Crystal	Space group	Functional	Result
Sr4Te2SeS	No. 10	r2SCAN+rVV10	bulk elastic modulus 42 GPa
KPtSn3	I4mm	r2SCAN meta-GGA	mean Bader atomic volume of potassium 20.1 Å³; mean Bader atomic volume of platinum 29.5 Å³; mean Bader atomic volume of tin 28.2 Å³